Simulation summary

Q: What does r²SCAN+rVV10 give for a free-standing TiO2(110) thin film (rutile, P42/mnm, 6 cation layers) (1 Al (on Ti) + 1 H (interstitial) per 38 Å² 2×1 cell, clean faces, dopants in the first cation layer) (remark: not checked against measurements)?
A: The ECN_av(Al) is 4.9, the avg. bond length (Al) is 1.881 Å, the average q_Bader(Al) is 2.50 e, the shortest Al–H distance is 3.25 Å and the average bond vector change in regions remote from the dopants is 0.01 Å.